{"compound": "iron diantimonide (FeSb2)", "space_group": "Pnnm", "system": "(010) slab, 6.5 Å thin film", "method": "WC", "average DOS within approximately ±0.2 eV of the Fermi level [states/eV per atom]": 1.025, "spin polarization near EF [%]": -51.93, "highest spin magnetic moment among all atomic sites [Bohr magnetons]": 1.670}
{"compound": "(110)-oriented CsCl-type rhodium aluminide surface", "system": "12.7 Å thin film", "method": "optB86b-vdW", "workfunction [eV]": 5.07}
{"compound": "cubic barium zirconate", "system": "V_O[0] center, 40-atom host supercell", "method": "DFT (PBE)", "average outward movement of the atoms coordinating the defect site [angstrom]": 0.042, "largest displacement of a host atom [angstrom]": 0.051}
{"compound": "TaSnTe4", "space_group": "P2/m", "method": "DFT-LDA", "theoretical electronic band gap [eV]": 0.00}
{"compound": "MnFeGe4", "space_group": "I422", "method": "MACE-MPA-0 (machine-learned potential)", "C44 [GPa]": 30.59}
{"compound": "(100)-oriented Pb3S2Se surface", "space_group": "C2/m", "system": "19.3 Å thin film", "method": "HSE06 hybrid DFT", "ionization potential (IP) [eV]": 4.86}
{"compound": "hafnium titanate (HfTiO4)", "space_group": "C2/m", "system": "(100) slab, 6.1 Å thin film", "method": "DFT (PBE)", "ionization potential (IP) [eV]": 5.63}
{"compound": "(11-20)-oriented Sn2CuCo surface", "space_group": "P-3m1", "system": "4.0 Å thin film", "method": "DFT (PBEsol)", "surface energy per unit area [J m-2]": 1.25}
{"compound": "Zn4Mg8O11Cl", "space_group": "P3m1", "method": "optB88-vdW", "remark": "doubtful", "highest spin magnetic moment among all atomic sites [Bohr magnetons]": 0.015}
{"compound": "PbSO3", "system": "sheet", "method": "DFT (PBE)", "enthalpy of formation [eV/atom]": -1.17}
{"compound": "1T-nickel ditelluride", "space_group": "P-3m1", "system": "Pb_Ni center, 1 out of 9", "method": "BLYP", "average DOS within approximately ±0.4 eV of the Fermi level [states/eV per atom]": 0.570}
{"compound": "AlAu2", "system": "film with its surfaces parallel to the (110) planes, thickness ~9 Å, Hf replacing the outermost Al atoms", "method": "DFT (PBEsol)", "average DOS within approximately ±0.2 eV of the Fermi level [states/eV per atom]": 0.433}